crystal  space group  method  result
pyrochlore yttrium digermanate  Fd-3m  GGA-PBEsol  heat of formation -2.72 eV/atom
PbY2Te4  R-3m  r2SCAN+rVV10  cell volume per atom 34.7 Å^3/atom